Simulation summary

O vacancy with added H and OH near the interface of Si4O5N2 on Si(001), d_int = 0.3 Å (in a-Si4O5N2, from interface #1) by r2SCAN (remark: one site in one model; its depth differs with its charge; this method missed its lab check) → r(Si-H) at charge 0 1.475 Å, harmonic Si-H stretch wavenumber, charge state 0 2289 cm^-1, Si-H stretching-mode wavenumber including anharmonicity, charge state 0 2230 cm^-1, harmonic Si–deuterium stretch wavenumber, q = 0 1647 cm^-1, ν_anh(Si-D), charge 0 1616 cm^-1
gaseous OsMe, name: methylosmium by binary-encounter-Bethe (BEB) theory on G0W0 levels//ωB97X-D3(BJ) (remark: not checked against measurements) → total electron-impact ionization cross section at the peak 11.3 Å², electron ionization (EI) cross-section peak energy 62 eV
the reaction SiH3N(CH3)2* → SiH2N(CH3)2* + H* on Si-terminated tetragonal MoSi2(112) precovered with 1.8 C6H6 per nm², 1.65 nm² cell by RPBE//rev-vdW-DF2 (remark: an adsorbed state may be short-lived; the barrier may be too high, as the path starts above the reactants' lowest state; the reactant is unbound in this method, so this means little) → activation energy (Ea) relative to the adsorbed reactant state 0.30 eV
zircon-type hafnium orthosilicate, complex of hydrogen in an interstitial position and silicon-site phosphorus, defect charge of 0 by r2SCAN (remark: such values missed their lab check, which had only other elements; the frozen core may make Hf's shifts 10 to 20% too large) → initial-state Hf 4f BE shift vs. pristine bulk (one atom, 2.8 Å from defect center) 0.19 eV, initial-state Hf 4f BE shift vs. pristine bulk (one atom, 3.1 Å from defect center) 0.09 eV, initial-state Hf 4f BE shift vs. pristine bulk (one atom, 3.5 Å from defect center) -0.26 eV, initial-state Hf 4f BE shift vs. pristine bulk (one atom, 4.5 Å from defect center) 0.17 eV
clean C54 TiSi2(001) surface, intact adsorbed CH3F, adsorbed at an areal density of 0.64/nm² by r²SCAN on r²SCAN+rVV10 geometries (remark: the thin slab distorts; the surface is metastable, as it has a lower form) → work function after adsorption 3.27 eV
w-ZnO with 2.08% Zr and 2.08% compensating vacancies on the cation sublattice, zero stress, one Zn46ZrO48 special quasirandom structure (SQS) by LDA (remark: not checked against measurements) → static dielectric constant in the c-plane, strain-clamped 9.48, clamped static relative permittivity along the c axis 11.59
SiO2/Si0.75Ge0.25(001) strained to Si, Si dangling bond (backed by two Si and one Ge, a model of the Pb1 centre) near the interface, 1.0 Å into the Si0.75Ge0.25 from interface 1, total charge 0, reaction: Si-H + HCl → Si-Cl + H2 by RPBE + transition-state theory with a kT/h prefactor (remark: one path at one site in one model; not checked against measurements) → log₁₀ of the forward reaction rate (s⁻¹) including zero-point energy at 125 °C 0.1, log₁₀ of the forward reaction rate (s⁻¹) including zero-point energy at 400 °C 5.6, log10 of the ZPE-corrected reverse rate constant in s⁻¹ at 125 °C 3.3, log10 of the ZPE-corrected reverse rate constant in s⁻¹ at 400 °C 7.4
clean TiN(100), surface Ti atom (bonded to 5 N, and to Cl of the adsorbate; level with the adsorbate-free surface's top heavy atom; one of 3 alike) beside intact adsorbed InCl3, adsorbed at an areal density of 0.86/nm² by PBEsol ΔSCF on r²SCAN+rVV10 geometries (remark: its lab check passed, but had no case like this; partly dissociated, with a bond stretched by over 18%) → Ti 2p3/2 binding energy shift relative to the substrate peak 0.32 eV
amorphous indium zinc oxide with an atomic In:Zn ratio of 2:1, Zn atom (bonded to 4 O; 3.73 Å from the defect) at an O vacancy holding one H (charge -1; as H on metal; the missing O was bonded to 3 In; nearest metals In at 1.8 Å, In at 2.0 Å, In at 3.0 Å, In at 3.5 Å and Zn at 3.5 Å) by HSE06 on r²SCAN geometries (remark: such values missed their lab check; a learned potential made the glass; it may ionize in a larger cell; metals trap two of the electrons, and in HSE06 such forms are almost never as stable as charge +1; includes a lasting rearrangement of the glass; the sign means little, as η is near 1) → ⁶⁷Zn C_Q -16.1 MHz
reaction Ir(MeCp)(cod)* + O* → Ir(cyclo[C(CH2)CHCHCHCH])(cod)* + OH* on Ir(111), cod: 1,5-cyclooctadiene by harmonic transition-state theory on rev-vdW-DF2 (remark: this method missed its lab check on barriers; an adsorbate's ring lies on the surface, and has nearly left its metal) → common logarithm of the rate constant of the back reaction in s⁻¹ per site, at 300 °C and unit coverages -17.1
substitutional C at the O site with added H near the interface between amorphous Al2O3 and bixbyite In2O3(001), 6.2 Å away from interface 1, within the bixbyite In2O3 by HSE06 (remark: one site in one model) → total spin magnetization in charge state +2 1 μB, Hirshfeld spin population of the most spin-polarized atom, C, charge state +2 0.38 μB
regular Hf-O bond in the near-interface region of HfO2 on the In-terminated (001) surface of InP, 3.0 Å into the amorphous HfO2 from interface 1, the upper cation-terminated (001) face of InP against HfO2, total charge 0, reaction: Hf-O + H2 → Hf-H + H-O by r²SCAN+rVV10 (remark: one path at one site in one model; the bonds that change differ from those named; not checked against measurements) → activation energy of the forward reaction 0.52 eV, reverse energy barrier 0.40 eV, energy of the final state relative to the initial state 0.12 eV
adsorbed Ni(C2H5)Cl on Al-terminated NiAl(100) by rev-vdW-DF2 (remark: this method missed its lab check) → formation energy (reference phases: Ni(s), CH4(g), HCl(g), H2(g)) -1.65 eV
molybdenum (Mo) (space group Im-3m), random distribution of S on the Mo sublattice, concentration of 3.0 per 100 host sites, no thermal vibrations, isotropic average by r²SCAN + Kubo-Greenwood on PBEsol geometries → residual resistivity ρ0 28.6 uOhm cm, residual electrical resistivity normalized by defect concentration 9.5 μΩ cm per % of sites
bare hexagonal La2O3(0001), ordered monolayer of the thiol C4H10S (R-SH → RS* + H*, R = butyl, H* on a surface anion) by rev-vdW-DF2 (remark: this kind of calculation missed its lab check; at one density or more, includes a rearrangement of the surface) → surface coverage that minimizes the energy per molecule (out of 2.99, 3.74 and 4.99) 3.74 molecules/nm²
homogeneous gas-phase silylation step SnCl2 + SiH2Cl2 → Sn(SiHCl2)Cl + HCl by transition-state theory with Eckart tunneling on ωB97M-V//ωB97X-D3(BJ) (remark: not checked against measurements) → common logarithm of the limiting high-pressure reaction probability per collision at 100 °C -24.9, common logarithm of the limiting high-pressure reaction probability per collision at 200 °C -20.8, common logarithm of the limiting high-pressure reaction probability per collision at 300 °C -18.0, common logarithm of the limiting high-pressure reaction probability per collision at 400 °C -16.1
(2×2) reconstruction of clean GaAs(111)B, neutral N atom on As's site, 1.66 nm² slab cell by RPBE//r²SCAN+rVV10 (remark: r2SCAN+rVV10 missed its lab check) → energy of segregation from the 5th atomic layer into an adatom's place (negative when favoured) 0.77 eV, segregation energy from the fifth atomic plane to a site in the topmost plane that bears an adatom (negative means favourable) 0.03 eV, segregation energy from the fifth atomic layer to a threefold site in the top atomic layer (negative if favorable) -0.29 eV, segregation energy, E(atomic layer 3) − E(atomic layer 5) -0.42 eV
gaseous SnMe3(NiPr2)⁻, doublet, anion of: (diisopropylamido)trimethyltin by ωB97X-D3(BJ) (remark: the ion is at best metastable) → largest C–Sn–N bond angle 168 °
(0001)-oriented α-quartz SiO2 taken from a bare surface of siloxane bridges to a loading of 7.0 adsorbed HCl per nm², removal of one surface atom as H2O(g), lateral cell area of 1.44 nm² by HSE06//r²SCAN+rVV10 (remark: not checked against measurements; a rebuilt layer, which a real surface needn't reach; an upper bound) → energy required for removal at the least strongly held site found, any ligands being taken from the surface 0.71 eV
cubic indium sesquioxide, indium-site iridium, In sublattice position coordinated by 6 O atoms, mean separation 2.18 Å, total spin magnetization 2 μB (charge state +2), 1 μB (charge state +1) by HSE06 (remark: such values missed their lab check) → E(q = +2, Req of q = +1) − E(q = +2, Req of q = +2) 0.72 eV, electron–phonon coupling strength (Huang–Rhys factor) in charge state +2, from the geometry of charge state +1 16, effective vibrational energy ħΩ of the charge +2 state along the +2/+1 configuration coordinate 40 meV, E(q = +1, Req of q = +2) − E(q = +1, Req of q = +1) 0.81 eV, electron–phonon coupling strength (Huang–Rhys factor) in charge state +1, from the geometry of charge state +2 17, effective vibrational energy ħΩ of the charge +1 state along the +2/+1 configuration coordinate 41 meV
dimerized Si(100) slab (2×1 reconstruction, one terminal H per dimer atom), band of the C-C stretch of CH bonded to two C and Ru (mixed with the bend of CH bonded to two C and Ru; C-C stretch of CH2 bonded to two C; the highest in wavenumber of 3 such; one mode per cell) at the reacting site after the step Si-H* + Ru(EtCp)(dmpd) → Si-Ru(EtCp)* + Hdmpd (dmpd = 2,4-dimethylpentadienyl), lateral cell size 1.2 nm² by rev-vdW-DF2 (remark: the product may have lower forms) → bond length averaged over the stretching bonds 1.434 Å
Cl* on Si-terminated NiSi2(111) pre-covered with 9.5 Cl nm⁻², simulation cell of 1.15 nm² in the surface plane by r²SCAN+rVV10//rev-vdW-DF2 (remark: the same calculation in rev-vdW-DF2 missed its lab check on clean surfaces; the surface itself rearranges) → ΔE_ads (negative for stable adsorption) -2.45 eV, change in E_ads with respect to the pristine surface (positive = less strongly bound) 1.22 eV
wurtzite GaN (space group P63mc), In on Ga's site next to a vacancy of Ga, net spin 2 μB at charge -1 and 1 μB at charge -2, in a metastable form at charge -2 by DD-r²SCAN → generalized coordinate change ΔQ, charge states -1/-2 1.68 amu^½ Å, largest single-atom relaxation between charge states -1 and -2 0.10 Å
rock salt ZnO with S on 8.33% of the anion sites, Zn48O44S4 supercell, zero stress by r²SCAN+rVV10 (remark: this method missed its lab check) → relative energy with respect to the wurtzite phase 229.9 meV per formula unit
aqueous AlCl2(H2O)-OAl(OH)2(H2O) + HCl reaction (Al–O cleavage, Al2O3 cluster model), 3 extra explicit H2O, [preassociated etchant] = 1 M, via initial coordination of the entering group to the metal by ωB97M-V/C-PCM//B3LYP-D4 (remark: this method missed its lab check; includes the metal's uptake of water; the metal may hold too few waters; forms with a further bridge, which can be much lower, were left out) → free energy of the pre-reaction complex with respect to the isolated reactants at 25 °C -64.2 kJ mol⁻¹, ΔG at 25 °C from the separated reactants to the first transition state (Al–Cl bond formation with hydrogen transfer) -39.7 kJ mol⁻¹, Gibbs energy with respect to the infinitely separated reactants of the intermediate with the bond intact and a new group other than water coordinated to the metal at 25 °C -56.0 kJ mol⁻¹, G(TS2) − G(separated reactants) for the Al–O bond-breaking step at 25 °C -3.6 kJ mol⁻¹, G_rel of the product complex (25 °C, reference: infinitely separated reactants) -33.5 kJ mol⁻¹
amorphous gallium zinc oxide with an atomic Ga:Zn ratio of 1:2, Zn atom (bonded to 3 O at 1.87 to 1.92 Å), pristine structure from quench run 7 by LAK on r²SCAN geometries (remark: such values missed their lab check; a learned potential made the glass) → ⁶⁷Zn C_Q 52.2 MHz
carbon (C) (space group Fd-3m), complex of a silicon substitutional and a boron substitutional, charge +1, C3v symmetry, atom: the defect's B, with 3 C and 1 Si as neighbours by PBEsol at r²SCAN's lattice → Einstein frequency along the stiffest axis (all other atoms fixed) 1019 cm^-1
SiH(NMe2)3 adsorbed on fluorinated rutile SnO2(110), with 4.7 terminal F and 4.7 bridging F per nm², molecular adsorption, coverage 0.78 nm⁻² by r²SCAN+rVV10 (remark: the gap nearly closes, so it's sensitive to the cell and method; at best metastable, as a reacted form is lower in r2SCAN+rVV10) → adsorbate net charge from Bader analysis 0.91 e, adsorption-induced change in vacuum level, ΔE_vac -3.48 eV, absolute net spin population of the adsorbate from Hirshfeld analysis 0.88 μB
hafnium dioxide (HfO2) (space group Pca21), hafnium-site lanthanum, total magnetic moment 1 μB for q = 0 and 0 μB for q = -1 by DD-r²SCAN (remark: the same atoms are lower as another defect; such values missed their lab check) → classical (Franck-Condon) emission energy for radiative electron capture at charge 0 4.11 eV, optical ionization energy (vertical) for hole detrapping from charge 0 2.76 eV
4H-silicon carbide, ruthenium in an interstitial position, 4H polytype, charge -1, spin 1/2, about C1 symmetry, nucleus: C with 4 Si at 1.80 to 2.02 Å and 1 Ru at 2.17 Å, 2.17 Å from the atom with the most spin by HSE06 → ¹³C hyperfine A-tensor eigenvalue closest to zero -0.94 MHz, ¹³C hyperfine principal value A2 (intermediate in magnitude) -2.42 MHz, ¹³C hyperfine tensor eigenvalue with the largest absolute value 10.3 MHz, core-polarization contribution to the ¹³C isotropic hyperfine coupling constant -4.12 MHz
amorphous Ga-Zn oxide (Ga:Zn = 1:5), Zn atom (neighbours O at 1.91, 1.95 and 1.99 Å; H at 1.78 Å; nearest metal Zn at 2.88 Å; 1.78 Å from the defect) at an O vacancy holding one H (charge +1; as H on metal; the missing O was bonded to 4 Zn; nearest metals Zn at 1.6 Å, Zn at 2.0 Å, Zn at 2.1 Å, Zn at 2.9 Å and Zn at 3.5 Å) by r2SCAN (remark: not checked against measurements; a learned potential made the glass; without the cell's charged background, about 0.2 eV higher per unit of positive charge; with the core hole its sign may differ) → Zn 1s binding energy shift without final-state effects, relative to the Zn average in the defect-free film 0.46 eV, initial-state contribution to the Zn 1s binding energy shift, referenced to the same atom with no defect present 0.76 eV
aqueous-phase hydrolysis of the Zr-O linkage by water in the Zr(OH)3-OZr(OH)3 cluster representing ZrO2, 1 extra explicit H2O, pure water, hydrolysis by ωB97M-V/C-PCM//B3LYP-D4 (remark: this method missed its lab check; the change with temperature is unreliable; the metal has fewer neighbors than in many solids, so may react far more easily than its film; the metal may hold too few waters; ωB97M-V's barriers on metals are below measured ones; forms with a further bridge, which can be much lower, were left out) → per-bond log10 TST rate (rate in s⁻¹) in water alone at T = 80 °C 4.8, per-bond log10 TST rate (rate in s⁻¹) in water alone at T = 160 °C 6.4